DFT results

Sc3Ta2NbC6 (C2/m); PBEsol; volume 11.4 Å³/atom
nickel stannate (NiSnO3) (R-3, #148); PBEsol; volume 11.0 Å³/atom
Na6AsPS8 (Pm, #6); PBEsol; volume 26.2 Å³/atom
La6GaSb2 (P-62m, #189); SevenNet-l3i5 (machine-learned potential); volume 32.5 Å³/atom